DFT results

With rev-vdW-DF2//r2SCAN+rVV10, we obtain for H2 adsorbed on a full inhibitor layer of methanethiol (bound by MeSH → CH3S* + ½ H2; 6.3 per nm²) on pristine Ru(0001) (slab cell with a surface area of 1.57 nm²) (remark: r2SCAN+rVV10 missed its lab check on layers' densities and losses) a molecular adsorption energy (negative if bound) of -0.02 eV.